Formula; System; Functional; Remark; Result
reaction Ru(C6H6)(chd)* → Ru(C6H6)* + chd* on Ru(0001) precovered with 1.3 chd per nm²; 1.59 nm² cell, chd: 1,3-cyclohexadiene; harmonic transition-state theory on optB88-vdW//rev-vdW-DF2; "the same calculation in rev-vdW-DF2 missed its lab check on clean surfaces' barriers; the search may have missed a lower arrangement of the layer; only an estimate, as no saddle converged; may be too fast, as any rise to the separated fragments isn't counted"; "base-10 logarithm of the forward reaction rate constant in s⁻¹ at 200 °C -19.4; base-10 logarithm of the forward reaction rate constant in s⁻¹ at 300 °C -13.5; base-10 logarithm of the forward reaction rate constant in s⁻¹ at 400 °C -9.3; log10(reaction probability per collision from the gas) at 300 °C, site blocking by the layer ignored -20.2"
the reaction HCOOH* → COOH* + H* on Rh(211); -; harmonic transition-state theory on r2SCAN+rVV10//rev-vdW-DF2; "the same calculation in rev-vdW-DF2 missed its lab check on barriers; the slab's lower magnetic state isn't used"; "base-10 logarithm of the forward reaction rate constant in s⁻¹ at 200 °C 12.3; base-10 logarithm of the forward reaction rate constant in s⁻¹ at 300 °C 12.3; base-10 logarithm of the forward reaction rate constant in s⁻¹ at 400 °C 12.3; log10(k_rev/s⁻¹) at 300 °C, per site at unit coverages 5.9; common logarithm of the reaction probability per molecule striking the surface from the gas at 300 °C 0.0"
the reaction MoCp(CO)(NO)* → MoCp(CO)* + NO* on Mo(110); -; harmonic transition-state theory on r2SCAN+rVV10//rev-vdW-DF2; "the same calculation in rev-vdW-DF2 missed its lab check on barriers; an earlier saddle may be higher"; "base-10 logarithm of the forward reaction rate constant in s⁻¹ at 200 °C 2.8; base-10 logarithm of the forward reaction rate constant in s⁻¹ at 300 °C 4.6; base-10 logarithm of the forward reaction rate constant in s⁻¹ at 400 °C 5.9"